First-principles data

a shorted capacitor of wurtzite Al0.67Sc0.33N (0001) between W(110) electrodes, 10 cation planes thick, ordered alloy with zigzag chains of the rarer cation, bcc W strained to fit the film, abrupt single-domain model by r2SCAN+rVV10 (remark: not checked against measurements) → P<sub>⊥</sub>(mid-film)/P<sub>⊥</sub>(bulk) 102 %
Nb(CH<sub>3</sub>)<sub>3</sub>Cl<sub>2</sub>(ads) → Nb(CH<sub>3</sub>)<sub>2</sub>Cl<sub>2</sub>(ads) + CH<sub>3</sub>(ads) on NbSi<sub>2</sub>(10-12) (Si termination, Cl precoverage 7.8 nm⁻²), cell cross-section 1.53 nm^2 by optB88-vdW//rev-vdW-DF2 (remark: the same calculation in rev-vdW-DF2 missed its lab check on clean surfaces' barriers; the surface itself rearranges; an adsorbed state may be short-lived; the layer has a lower arrangement that the search missed; DFT didn't follow the whole path) → E<sub>TS</sub> − E<sub>IS</sub>, with the adsorbed reactant as initial state 0.72 eV
hydroxylated In<sub>2</sub>O<sub>3</sub>(111) (bixbyite) with 3.4 μ-OH per nm², reaction O-H* + ZrCl4 → O-ZrCl3* + HCl (first ligand exchange), slab area 1.78 nm² per cell by rev-vdW-DF2//r2SCAN+rVV10 (remark: r2SCAN+rVV10 missed its lab check on barriers; no saddle was found) → E<sub>act</sub> (adsorbed reactants → TS) 2.00 eV
a single Au adatom on Ti(0001) under 3% of biaxial compression by r2SCAN+rVV10 (remark: this method missed its lab check on metal adatoms; the clean slab's structure differs between functionals) → atomic adsorption energy with respect to the isolated atom (negative means binding) -4.445 eV
interstitial O near the interface of amorphous Al2O3 on bixbyite In2O3(001), 2.7 Å into the amorphous Al2O3 from interface 2, bonded to 1 Al + 1 In + 1 O at charge +2, bonded to 2 Al + 2 In at charge -2 by r²SCAN (remark: one site in one model; a metastable level in HSE06; the defect moves or rebonds away from this site; not converged with the cell's size; its depth differs with its charge; the same calculation in HSE06 missed its lab check) → 0/-1 ionization level above the VBM of bixbyite In<sub>2</sub>O<sub>3</sub> 1.63 eV
BAs (F-43m) with a substitutional carbon concentration of 2.3×10²¹ cm⁻³ (6.25% of the boron sublattice), neutral dopants arranged periodically, fixed undoped r2SCAN cell, without spin-orbit interaction by LAK on r2SCAN geometries (remark: the same calculation in HSE06 missed its lab check) → calculated E<sub>g</sub>(charged) − E<sub>g</sub>(neutral) for the undoped host with as many extra electrons in jellium -0.019 eV, optical effective mass m*<sub>opt</sub> of the dopant-free host with as many extra electrons and a uniform neutralizing background 0.419 m_0, bare plasma energy of the jellium-doped host at the same electron density 2.74 eV
reaction Ru(EtCp)2* → Ru(cyclo[C(CHCH3)CHCHCHCH])(EtCp)* + H* on Al-terminated RuAl(100) precovered with 2.5 CH3 per nm², cell cross-section 1.61 nm^2 by RPBE//rev-vdW-DF2 (remark: any barrier to entering the layer is left out) → transition-state energy referenced to the vapor-phase reactant 1.95 eV
HfO<sub>2</sub>/SiO<sub>2</sub> gate stack on Si(110), O atom (bonded to 2 Si at 1.63 to 1.64 Å with an angle of 136°; 5.8 Å from the defect's centre; 1.5 Å into the amorphous SiO2 from the SiO2/HfO2 interface nearest the channel's lower face) at interstitial H (charge +1; 0.2 Å into the amorphous SiO2 from the SiO2/HfO2 interface nearest the channel's lower face) in a stack by HSE06 ΔSCF (remark: atoms' shifts narrowly missed their lab check; one small model of the interface) → ΔE<sub>B</sub>(O 1s) relative to the average inside the defect-free amorphous SiO<sub>2</sub> on the upper channel surface 0.25 eV
HfF<sub>2</sub>(ads) → HfF(ads) + F(ads) on HfSi(210) (Si termination, b < c < a setting) by RPBE//rev-vdW-DF2 (remark: this method puts whole depositions too far uphill) → reaction energy with each species adsorbed separately 0.63 eV
amorphous indium gallium zinc oxide with an atomic ratio of In:Ga:Zn = 1:3:6, O atom (neighbours Zn at 1.86 Å (which has 4 O), Zn at 1.89 Å (4 O), Zn at 1.89 Å (4 O)), quenched structure 7, no defects, broadening of 1 eV, energy axis shifted so the ZnO peak matches experiment by r2SCAN with a full core hole (remark: such values missed their lab check; a learned potential made the glass) → O K-edge absorption threshold (taken at a cross-section of 0.25 Mb) 531.74 eV, intensity-weighted mean energy of the O K-edge absorption (528–548 eV) 538.77 eV, O K-edge XAS peak position (1st of 4 peaks) 533.3 eV, energy position of oxygen K-edge XANES peak 2 of 4 536.3 eV, energy of the 3rd of 4 peaks in the O K-edge XAS spectrum 542.3 eV, E<sub>peak</sub> (O K-edge XAS, peak 4 of 4) 545.5 eV
2H-MoS<sub>2</sub> (P63/mmc) with 6.25% of the S atoms replaced by F (2.3×10²¹ cm⁻³), bulk layered crystal, periodic array of neutral dopants, at the undoped r2SCAN+rVV10 lattice, a competing form, site symmetry 3m by r2SCAN+rVV10 (remark: not checked against measurements) → energy relative to the preferred form with site symmetry m 0.12 eV, mean radius R<sub>1</sub> of the first coordination shell of F 2.265 angstrom, distance of F from the ideal lattice position 0.23 angstrom, total magnetization per dopant atom 1 Bohr magnetons
gallium nitride (GaN), Rh<sub>i</sub> center, net charge -1 e by r²SCAN (remark: such values missed their lab check) → nitrogen 1s initial-state core-level shift (CLS) in binding energy with respect to the pristine crystal, for the one atom with the lower value among 2 inequivalent types 2.1 Å from the center of the defect -1.20 eV, N 1s BE(defective) − BE(pristine), initial state only, single atom, higher-valued of 2 kinds of site at 2.1 Å from the defect centre -1.14 eV, N 1s binding energy shift relative to defect-free bulk in the initial-state approximation (single atom 2.4 Å from the defect centre) -0.54 eV, N 1s binding energy shift relative to defect-free bulk in the initial-state approximation (single atom 2.9 Å from the defect centre) -0.53 eV, initial-state N 1s core-level binding energy shift relative to the pristine crystal, averaged over 2 atoms at 3.3 Å from the defect center (lower value of 2 inequivalent site types at that distance) -0.55 eV, N 1s BE(defective) − BE(pristine), initial state only, single atom, higher-valued of 2 kinds of site at 3.3 Å from the defect centre -0.20 eV
silicon (Si), (Au<sub>Si</sub> + O<sub>i</sub>) complex, total magnetic moment 0 μB for q = +1 and 1 μB for q = 0 by DD-r2SCAN (remark: such values missed their lab check) → reorganisation energy λ for q = +1, starting at the q = 0 equilibrium geometry 0.09 eV, mean number of phonons emitted (Huang–Rhys factor) on relaxing in charge state +1 from the charge 0 geometry 4.3, effective vibrational quantum ħΩ at charge +1 along the generalized coordinate Q between charge states +1 and 0 20 meV, reorganisation energy λ for q = 0, starting at the q = +1 equilibrium geometry 0.09 eV, mean number of phonons emitted (Huang–Rhys factor) on relaxing in charge state 0 from the charge +1 geometry 4.5, effective vibrational quantum ħΩ at charge 0 along the generalized coordinate Q between charge states +1 and 0 20 meV
Ru(hfac)2(CO)2 adsorbed on Ru(0001) precovered with 5.0 H per nm², 1.59 nm² cell, hfac: hexafluoroacetylacetonate by rev-vdW-DF2 (remark: the search may have missed a lower arrangement of the layer) → nearest-neighbour O_ads–Ru_surf distance 2.04 angstrom, nearest-neighbour C_ads–Ru_surf distance 2.18 angstrom, longest Ru-C bond length in the adsorbate 1.87 angstrom, longest C-O bond length in the adsorbate 1.42 angstrom, longest Ru-O bond length in the adsorbate 2.18 angstrom, longest intra-adsorbate C-C bond length 1.55 angstrom
gas-phase reaction Si(OCH3)3(CH2CH2CH3) + Si(OH)(OSiH3)3 → Si(OH)(OCH3)2(CH2CH2CH3) + Si(OCH3)(OSiH3)3, second reactant: a molecular model of a lone silanol; surface modeled: silica by ωB97M-V//ωB97X-D3(BJ) (remark: not checked against measurements) → Δ<sub>r</sub>H(298 K) -4.6 kJ mol⁻¹, Gibbs free energy of reaction at 100 °C and 1 bar -7.0 kJ mol⁻¹, Gibbs free energy of reaction at 200 °C and 1 bar -7.4 kJ mol⁻¹, Gibbs free energy of reaction at 300 °C and 1 bar -7.7 kJ mol⁻¹, Gibbs free energy of reaction at 400 °C and 1 bar -7.9 kJ mol⁻¹
defective rutile TiO<sub>2</sub> with 4 Ti substituted by V and 1 additional Ti atom removed in a cell of 16 formula units, most stable configuration found, cell and ions fully relaxed, C2 symmetry, ideal rutile axes (a ≤ b) by PBEsol (remark: not checked against measurements) → cell parameter a 4.578 angstrom, b 4.578 angstrom, c 2.925 angstrom, V/Z 30.65 Å3, maximum lattice angle deviation from 90° 0.2 °
the reaction AlH(CH3)2* → AlH(CH3)* + CH3* on Al/Ir-terminated IrAl(110) precovered with 7.8 Cl per nm², 1.02 nm² cell by harmonic transition-state theory on RPBE//rev-vdW-DF2 (remark: the layer rearranges into a higher form than its reference, and a lower one may exist; the saddle has no imaginary mode on a rigid slab; the surface itself rearranges; the barrier may be too low, as DFT didn't follow the whole path) → log10 of the backward rate constant in site⁻¹ s⁻¹ at 300 °C and unit coverages 4.1
amorphous SiO<sub>2</sub> with an amorphous Hf<sub>0.5</sub>Zr<sub>0.5</sub>O<sub>2</sub> overlayer, Si atom (bonded to 3 O at 1.66 to 1.70 Å and 1 Zr at 2.88 Å; 1.4 Å from the defect's centre; 0.9 Å into the amorphous SiO2 from the interface) at an O vacancy (charge 0; 0.3 Å into the amorphous Hf0.5Zr0.5O2 from the interface) in a stack by PBEsol ΔSCF on HSE06 geometries (remark: atoms' shifts narrowly missed their lab check; one small model of the interface; the frozen core made Si's shifts 12% too large in test molecules) → silicon 2p binding energy minus its average over the interior of the amorphous SiO<sub>2</sub> lacking the defect -1.69 eV, initial-state Si 2p CLS vs. the mean line of the defect-free a-SiO<sub>2</sub> interior -0.90 eV, final-state shift ΔE<sub>FS</sub>(Si 2p) vs. the mean line inside a-SiO<sub>2</sub> without the defect -0.79 eV
bare Ge(100), with buckled dimers (p(2×2)), band of the Mo-Cl stretch of Cl bonded to Mo (one mode per cell) at the reacting site after the step MoO2Cl2 → MoO2Cl* + Cl*, 1.3 nm² cell by r2SCAN+rVV10 (remark: not checked against measurements; the product may have lower forms) → infrared intensity per cell for polarization perpendicular to the surface 44 km/mol
A-lanthanum oxide, Sc<sub>La</sub> center, charge +1, spin 1/2, about Cs symmetry, nucleus: La with 7 O at 2.30 to 2.74 Å, 2.74 Å from the atom with the most spin by r2SCAN on HSE06 geometries → spin density integrated over the atom's Voronoi cell 0.007 electrons
antimonselite (antimony selenide), Mo<sub>i</sub> center by r2SCAN+rVV10 (remark: the spin is unsure; a lower state may be missing) → number of unpaired electrons in the -4 charge state 0.0, Mo local moment for q = +5 (PAW sphere) 1.01 Bohr magnetons, Mo local moment for q = +4 (PAW sphere) 1.67 Bohr magnetons, Mo local moment for q = +3 (PAW sphere) 2.27 Bohr magnetons, Mo local moment for q = -2 (PAW sphere) 1.47 Bohr magnetons, Mo local moment for q = -3 (PAW sphere) 0.78 Bohr magnetons
Mg on Hf's site near the interface of monoclinic HfO2(001) on amorphous SiO2, site 1.2 Å inside monoclinic HfO<sub>2</sub>, counted from interface 2, coordinated to 7 O by HSE06 (remark: one site in one model) → net spin moment, q = +1 1 Bohr magnetons, nearest-neighbor distance of the Mg atom, to O, charge state +1 2.005 angstrom, Q(Mg) from IAO analysis, charge state +1 1.64 e, highest Hirshfeld atomic spin density, on O, q = +1 0.85 Bohr magnetons
quartz (silica) (P3<sub>2</sub>21), (C<sub>Si</sub> + S<sub>O</sub>) complex, charge -1, spin 1/2, about C1 symmetry, nucleus: S with 1 Si at 1.97 Å, part of the defect, 3.05 Å from the atom with the most spin by DD-PBE0 on HSE06 geometries (remark: a lower, rearranged state exists) → C<sub>Q</sub>(³³S) -17.4 MHz, spin density integrated over the atom's Voronoi cell 0.003 electrons
Si-C hydrolysis step in acidic wet etching of low-k OSG (modeled by the Si(OH)<sub>3</sub>-CH<sub>3</sub> cluster) with aqueous H<sub>3</sub>O⁺, with 4 extra water molecules treated explicitly, 1 mol L⁻¹ etchant, via a dissociative pathway by PBE0-D3(BJ)/SMD//B3LYP-D4 (remark: this method missed its lab check; in ωB97M-V/SMD it lies below a neighboring minimum, so is no barrier from that side; probably too high, as the hydronium must stay beside the bond) → ΔG‡(TS2, H transfer) measured from the separated reactants at 25 °C 119.9 kJ mol⁻¹
HOCl + GeH(OH)<sub>2</sub>(GeH<sub>3</sub>) → HCl + GeH(OH)<sub>2</sub>(OGeH<sub>3</sub>) (in water), undissociated solutes at 1 mol L⁻¹ in pure water, no explicit solvent molecules by PBE0-D3(BJ)/SMD//B3LYP-D4 (remark: checked against only a few measurements) → ΔG<sub>rxn</sub> at 25 °C -273.6 kJ mol⁻¹
monoclinic gallium oxide, (Be<sub>Ga</sub> + V<sub>Ga</sub>) complex, charge -1, spin 1/2, on the Ga site with 4 O at a mean 1.84 Å and the Ga site with 6 O at a mean 2.00 Å, about C1 symmetry, nucleus: Ga with 5 O at 1.87 to 1.99 Å, part of the defect, 3.3 Å from the atom with the most spin by DD-PBE0 on HSE06 geometries (remark: this charge is never the stable one; the ground state is unsure) → spin density integrated over the atom's Voronoi cell -0.001 electrons
wurtzite beryllium oxide (P6<sub>3</sub>mc), diffusion of interstitial sulfur, path: the lowest for long-range travel along one line, charge +2 by PBEsol (remark: a rival form or path lies close; not checked against measurements) → lowest eigenvalue of the saddle-point elastic dipole tensor relative to the orientation-averaged ground state (positive for lattice expansion) -4.3 eV, second-largest eigenvalue of the migration dipole tensor P<sub>sad</sub> − ⟨P<sub>gs</sub>⟩, ground state averaged over its orientations, positive sign for dilation 2.5 eV, max. principal value of the migration dipole tensor, transition state minus orientational average of the ground state (> 0 for expansion) 9.2 eV
ditantalum nitride (Ta<sub>2</sub>N) (P-3m1), freestanding [10-10]-oriented nanowire, 0.82 nm in diameter,, 21 atoms per unit cell, composition Ta<sub>14</sub>N<sub>7</sub> by RPBE on rescaled r2SCAN geometries (remark: not checked against measurements) → per-atom excess energy E<sub>exc</sub> vs. bulk (0 K) 1.100 eV per atom, surface excess energy based on nominal area at 0 K 2.65 J/m^2
amorphous indium gallium zinc oxide with an atomic ratio of In:Ga:Zn = 1:1:4, O atom (bonded to 2 In and 2 Zn; 3.49 Å from the defect) at an O vacancy with one H 3.4 Å away (charge -1; as H on metal; the missing O was bonded to 1 Ga and 2 Zn; the metals nearest to the vacant site are Zn at 1.6 Å, Zn at 1.7 Å, Zn at 2.1 Å, Zn at 2.2 Å and Zn at 3.3 Å) by r²SCAN (remark: such values missed their lab check; a learned potential made the glass; it may ionize in a larger cell; metals trap two of the electrons, and in HSE06 such forms are almost never as stable as charge +1; includes a lasting rearrangement of the glass) → oxygen-17 quadrupolar coupling C_Q -1.90 MHz, quadrupole asymmetry parameter η 0.37
amorphous indium gallium zinc oxide with an atomic ratio of In:Ga:Zn = 3:2:1, Ga atom (bonded to 4 O; 2.92 Å from the defect) at interstitial H (charge -1; as H on metal; nearest metals Ga at 1.6 Å, Ga at 2.9 Å, In at 3.0 Å, Zn at 3.5 Å and Ga at 3.5 Å) by r²SCAN (remark: not checked against measurements; a learned potential made the glass; usually not the lowest form at this charge; without the cell's charged background, about 0.2 eV higher per unit of positive charge; with the core hole its sign may differ) → initial-state chemical shift of the Ga 1s binding energy from its mean in the defect-free film -0.25 eV, Ga 1s binding energy shift in the initial-state approximation, relative to the same atom without the defect 0.02 eV
an α-In2Se3-type monolayer of GaInTe3 (Te-Ga-Te-In-Te from the bottom), the polar form is the one with its fourfold metal below, in a form with sixfold metals and the middle anion centred (AbCaB), on its own relaxed lattice by LDA (remark: not checked against measurements; the gap closes away from the polar form, so it's sensitive to the k-mesh) → relative energy (polar phase set to zero) 202.33 meV per 5-atom cell
cobalt (Co) (P6<sub>3</sub>/mmc), (0001) cleavage through a layer of interstitial He, He coverage 4.78 atoms nm⁻² or 1 per 4 primitive 1×1 cells, no net cell charge, cleavage through a 1.98 Å interlayer gap by RPBE on rescaled PBEsol geometries (remark: not checked against measurements) → change in work of separation per He solute atom vs. the undoped crystal, without surface relaxation -2.02 eV, rigid-block cohesive strength estimated at the separation of maximum traction in PBEsol 17.7 GPa, relative change in cohesive strength vs. the pure crystal (estimated at the separation where the PBEsol traction peaks) -38.8 %